According to optB88-vdW//rev-vdW-DF2, the reaction NbBr5* → NbBr4* + Br* on Si-terminated NbSi2(10-12) precovered with 5.2 I per nm² (1.53 nm² cell) (remark: the same calculation in rev-vdW-DF2 missed its lab check on clean surfaces' barriers; the saddle has no imaginary mode on a rigid slab; the surface itself rearranges; the layer rearranges into a higher form than its reference, and a lower one may exist; it binds differently on the clean surface) has a transition-state destabilization relative to the clean surface, both energies referenced to the gas (positive = less stable) of 3.12 eV.
According to r²SCAN+rVV10//rev-vdW-DF2, the reaction Rh(acac)(cod)* → Rh(cyclo[CCH2CH2CHCHCH2CH2CH])(acac)* + H* on Rh(211) precovered with 7.9 O per nm² (1.78 nm² cell, acac: acetylacetonate, cod: 1,5-cyclooctadiene) (remark: the same calculation in rev-vdW-DF2 missed its lab check on clean surfaces' barriers; the surface itself rearranges; the clean surface was searched harder than the layer; the slab's lower magnetic state isn't used; it binds differently on the clean surface) has a transition-state destabilization relative to the clean surface, both energies referenced to the gas (positive = less stable) of 2.84 eV.
At the RPBE//rev-vdW-DF2 level, the reaction MoO2Cl2* → MoOCl2* + O* on Si-terminated Mo3Si(110) precovered with 5.9 I per nm² (1.35 nm² cell) (remark: the barrier may be far too high, as the path may not begin at the reactant's lowest pose; the saddle has no imaginary mode on a rigid slab; the layer rearranges into a higher form than its reference, and a lower one may exist; it binds differently on the clean surface) shows a transition-state destabilization relative to the clean surface, both energies referenced to the gas (positive = less stable) of 2.89 eV.
According to rev-vdW-DF2, the reaction Si3H8* → SiH3SiH2* + SiH3* on Si-terminated tetragonal MoSi2(112) precovered with 1.8 C6H6 per nm² (1.65 nm² cell) (remark: this method missed its lab check on clean surfaces' barriers; only an estimate, as no saddle converged; the clean surface's cell may differ in width) has a transition-state destabilization relative to the clean surface, both energies referenced to the gas (positive = less stable) of 0.21 eV.
According to r²SCAN+rVV10//rev-vdW-DF2, the reaction Ir(CH2CCH2)(CO)3* → Ir(CO)3* + CH2CCH2* on Ir(111) precovered with 6.2 CH3C per nm² (1.61 nm² cell) (remark: the same calculation in rev-vdW-DF2 missed its lab check on clean surfaces' barriers; the clean surface's cell may differ in width) has a transition-state destabilization relative to the clean surface, both energies referenced to the gas (positive = less stable) of 1.43 eV.
At the optB88-vdW//rev-vdW-DF2 level, HCOOH* dissociation to COOH* + H* on O/Ru(10-15) with 8.9 O atoms/nm² (lateral cell area: 1.35 nm²) (remark: the same calculation in rev-vdW-DF2 missed its lab check on clean surfaces' barriers; the layer rearranges into a higher form than its reference, and a lower one may exist; the search may have missed a lower arrangement of the layer; the clean surface's value is doubtful) shows a transition-state destabilization relative to the clean surface, both energies referenced to the gas (positive = less stable) of 1.13 eV.
At the optB88-vdW//rev-vdW-DF2 level, the reaction CoCp(CO)2* → CoCp(CO)* + CO* on Si-terminated CoSi2(111) precovered with 3.4 (Cp) per nm² (lateral cell area: 1.49 nm²) (remark: the same calculation in rev-vdW-DF2 missed its lab check on clean surfaces' barriers; the barrier may be far too high, as the path may not begin at the reactant's lowest pose; the layer rearranges into a higher form than its reference, and a lower one may exist; the search may have missed a lower arrangement of the layer; it binds differently on the clean surface) shows a transition-state destabilization relative to the clean surface, both energies referenced to the gas (positive = less stable) of 1.05 eV.
At the rev-vdW-DF2 level, the reaction Mo(CH2CHCH2)Cp(CO)2* → Mo(CH2CHCH2)(CO)2* + (Cp)* on Mo(110) precovered with 4.6 O per nm² (lateral cell area: 1.75 nm²) (remark: this method missed its lab check on clean surfaces' barriers; the barrier may be too high, as the path starts above the reactants' lowest state; DFT didn't follow the whole path; the clean surface's value is doubtful) shows a transition-state destabilization relative to the clean surface, both energies referenced to the gas (positive = less stable) of 1.18 eV.